DFT results

Compound	Functional	Remark	Computed Tauc gap [eV]	Refractive index n at λ = 633 nm
amorphous lanthanum hafnium oxide (Hf/(La+Hf) = 0.48)	r2SCAN with HSE06's shift	a learned potential made the glass	5.391	2.053
amorphous Al59B25Ti16 oxide	r2SCAN with HSE06's shift	a learned potential made the glass	4.360	1.758